Q: What does HSE06+D3(BJ) give for a nanosheet of PdGeSe$_4$ [P2/m] (number of layers: 1)?
A: The calculated E$_g$ is 0.99 eV.

Task: estimate the MS-B86bl result for NpIr2Si2 [Cmme] (remark: not the ground state).
Answer: density of states N(E) averaged over approximately E$_F$ ± 0.4 eV 1.231 states/eV per atom, spin polarization near the Fermi level 62.14 % and highest spin moment of any atom 3.429 Bohr magnetons